First-principles data

crystal & case & functional & electron affinity [eV] & experiment \\
\hline
(10-10)-oriented wurtzite aluminum nitride surface & 10.8 Å thin film & vdW-DF-cx & 2.96 & AlN (wurtzite, P63mc): electron affinity = 1.9 eV (298 K) \\